| compound | space group | functional | result |
|---|---|---|---|
| LaGd₃V₄O₁₆ | C222 | r²SCAN | DOS effective mass md* of the conduction band 0.92 m₀; effective density of states for electrons at T = 300 K 2.2e+19 cm^-3; energy distance to the next-lowest conduction band with the same spin orientation 0.32 eV; ΔE from CBM to opposite-spin CBM 0.03 eV; hole mass 4.6 m₀; DOS effective mass m*_DOS (holes) 8.1 m₀ |
| CsRb₂CuO₂ | I4/mmm | r2SCAN+rVV10 | DOS effective mass md* of the conduction band 0.50 m₀; effective density of states for electrons at T = 300 K 8.9e+18 cm^-3; ΔE to next CB 1.25 eV; hole mass 5.2 m₀; DOS effective mass m*_DOS (holes) 8.2 m₀; effective density of states in the valence band at 300 K 5.9e+20 cm^-3 |
| LiInO2 | I41/amd | r²SCAN | DOS effective mass md* of the conduction band 0.31 m₀; effective density of states for electrons at T = 300 K 4.3e+18 cm^-3; ΔE to next CB 3.36 eV; hole mass 1.3 m₀; DOS effective mass m*_DOS (holes) 5.5 m₀; effective density of states in the valence band at 300 K 3.2e+20 cm^-3 |
| PdScF₆ | P-1 | r²SCAN | DOS effective mass md* of the conduction band 9.7 m₀; effective density of states for electrons at T = 300 K 7.6e+20 cm^-3; energy distance to the next-lowest conduction band with the same spin orientation 0.54 eV; hole mass 17 m₀; DOS effective mass m*_DOS (holes) 12 m₀; effective density of states in the valence band at 300 K 1.1e+21 cm^-3 |
| GaCr5S8 | Cm | r²SCAN | DOS effective mass md* of the conduction band 4.5 m₀; effective density of states for electrons at T = 300 K 2.4e+20 cm^-3; energy distance to the next-lowest conduction band with the same spin orientation 0.07 eV; ΔE from CBM to opposite-spin CBM 0.01 eV; hole mass 2.4 m₀; DOS effective mass m*_DOS (holes) 2.4 m₀ |
| Rb2Pb(SeO3)2 | R-3m | r²SCAN | DOS effective mass md* of the conduction band 0.48 m₀; effective density of states for electrons at T = 300 K 8.2e+18 cm^-3; ΔE to next CB 0.81 eV; hole mass 3.4 m₀; DOS effective mass m*_DOS (holes) 10 m₀; effective density of states in the valence band at 300 K 8.1e+20 cm^-3 |
| Hg2AsCl2 | C2/m | r2SCAN+rVV10 | DOS effective mass md* of the conduction band 0.46 m₀; effective density of states for electrons at T = 300 K 7.9e+18 cm^-3; ΔE to next CB 1.35 eV; hole mass 1.2 m₀; DOS effective mass m*_DOS (holes) 1.7 m₀; effective density of states in the valence band at 300 K 5.4e+19 cm^-3 |
| MnZr(BO₃)₂ | R-3 | r2SCAN+U | DOS effective mass md* of the conduction band 8.8 m₀; effective density of states for electrons at T = 300 K 6.5e+20 cm^-3; energy distance to the next-lowest conduction band with the same spin orientation 0.03 eV; hole mass 3.8 m₀; DOS effective mass m*_DOS (holes) 5.3 m₀; effective density of states in the valence band at 300 K 3.1e+20 cm^-3 |
| K₃PrTm₂Se₆ | C2/m | r2SCAN+rVV10 | DOS effective mass md* of the conduction band 1.4 m₀; effective density of states for electrons at T = 300 K 4.1e+19 cm^-3; ΔE to next CB 0.35 eV; hole mass 0.71 m₀; DOS effective mass m*_DOS (holes) 1.3 m₀; effective density of states in the valence band at 300 K 3.7e+19 cm^-3 |
| SrCaMnWO₆ | F-43m | r2SCAN+U | DOS effective mass md* of the conduction band 6.9 m₀; effective density of states for electrons at T = 300 K 4.5e+20 cm^-3; energy distance to the next-lowest conduction band with the same spin orientation 0.02 eV; hole mass 9.3 m₀; DOS effective mass m*_DOS (holes) 16 m₀; effective density of states in the valence band at 300 K 1.6e+21 cm^-3 |
| Cs2AgSb | Cmcm | r2SCAN+rVV10 | DOS effective mass md* of the conduction band 0.77 m₀; effective density of states for electrons at T = 300 K 1.7e+19 cm^-3; ΔE to next CB 0.26 eV; hole mass 2.4 m₀; DOS effective mass m*_DOS (holes) 2.6 m₀; effective density of states in the valence band at 300 K 1.1e+20 cm^-3 |
| C₁₂H₁₀Cl₂NNaO₅ | P-1 | r2SCAN+rVV10 | DOS effective mass md* of the conduction band 5.8 m₀; effective density of states for electrons at T = 300 K 3.5e+20 cm^-3; ΔE to next CB 0.18 eV; hole mass 5.1 m₀; DOS effective mass m*_DOS (holes) 4.7 m₀; effective density of states in the valence band at 300 K 2.6e+20 cm^-3 |
| Be₃(PO₄)₂ (beryllium phosphate) | C2/c | r²SCAN | DOS effective mass md* of the conduction band 0.53 m₀; effective density of states for electrons at T = 300 K 9.7e+18 cm^-3; ΔE to next CB 0.89 eV; hole mass 7.5 m₀; DOS effective mass m*_DOS (holes) 11 m₀; effective density of states in the valence band at 300 K 9.7e+20 cm^-3 |
| Na₃AcSb₂Se₆ | C2/m | r2SCAN+rVV10 | DOS effective mass md* of the conduction band 1.2 m₀; effective density of states for electrons at T = 300 K 3.2e+19 cm^-3; ΔE to next CB 0.39 eV; hole mass 0.75 m₀; DOS effective mass m*_DOS (holes) 2.6 m₀; effective density of states in the valence band at 300 K 1e+20 cm^-3 |
| KMnTiCl₆ | C2/c | r2SCAN+U+rVV10 | DOS effective mass md* of the conduction band 9.8 m₀; effective density of states for electrons at T = 300 K 7.7e+20 cm^-3; energy distance to the next-lowest conduction band with the same spin orientation 0.00 eV; ΔE from CBM to opposite-spin CBM 0.67 eV; hole mass 7.1 m₀; DOS effective mass m*_DOS (holes) 6.8 m₀ |
| Ra₂MnAs₂ | Ibam | r2SCAN+rVV10 | DOS effective mass md* of the conduction band 0.52 m₀; effective density of states for electrons at T = 300 K 9.5e+18 cm^-3; energy distance to the next-lowest conduction band with the same spin orientation 0.16 eV; hole mass 1.0 m₀; DOS effective mass m*_DOS (holes) 1.6 m₀; effective density of states in the valence band at 300 K 5.2e+19 cm^-3 |